{"compound": "Al2O3", "space_group": "R-3c", "system": "(01-11) surface, corundum-type structure, 11.8 Å slab, relaxed in the 1×1 cell, a corrugated cut whose sides interlock by 0.44 Å, with O outermost on both sides, for the Al atom 0.41 Å below the outermost atom", "method": "r²SCAN", "remark": "may depend on the slab's thickness", "outward displacement from the ideal bulk position [Å]": -0.30, "lateral atomic relaxation from the bulk-truncated position [Å]": 0.27, "Bader charge [e]": 2.47, "nearest Al–O separation [Å]": 1.724}
{"compound": "tetragonal GeO2", "space_group": "P42/mnm", "system": "(100) facet, rutile form, slab 17.7 Å thick, relaxed with (1×1) periodicity, cleavage between atomic layers separated by 0.50 Å, top and bottom terminated by O, for the germanium lying 0.97 Å deeper than the outermost atom", "method": "r²SCAN", "outward displacement from the ideal bulk position [Å]": -0.01, "lateral atomic relaxation from the bulk-truncated position [Å]": 0.08, "Bader charge [e]": 2.45, "nearest Ge–O separation [Å]": 1.814}
{"compound": "cubic Al2MgO4", "space_group": "Fd-3m", "system": "(111) facet, spinel structure, 18.7 Å slab, relaxed in the 1×1 cell, a corrugated cut whose sides interlock by 0.65 Å, with Mg outermost on one side and O on the other, on the side cut with Mg outermost, for the O atom 0.99 Å below the outermost atom", "method": "r²SCAN", "remark": "may depend on the slab's thickness", "outward displacement relative to the bulk-terminated position, lower of 2 distinct values [Å]": -0.10, "Δz relative to the bulk site, outward positive, highest of 2 distinct values [Å]": 0.02, "Δr_∥ from the bulk site, lowest of 2 distinct values [Å]": 0.06, "in-plane displacement from the bulk position, larger of its 2 distinct values [Å]": 0.23, "net Bader charge, the lower of its 2 different values [e]": -1.70, "q_Bader (higher of 2 distinct values) [e]": -1.67}